| compound | case | method | remark | result |
|---|---|---|---|---|
| gas-phase reaction GaCl2(NEtMe) → GaCl2(NHMe) + C2H4 | - | transition-state theory on r2SCAN-D4//PBE0-D3(BJ) | not checked against measurements | decadic logarithm of k∞ in s⁻¹ at a temperature of 200 °C -17.3; decadic logarithm of k∞ in s⁻¹ at a temperature of 300 °C -11.9; decadic logarithm of k∞ in s⁻¹ at a temperature of 400 °C -8.2 |
| elemental silicon | diffusion of the Al_Si-V_Si complex, path: the lowest for long-range travel, charge 0 | DD-r2SCAN | - | migration energy barrier 1.59 eV |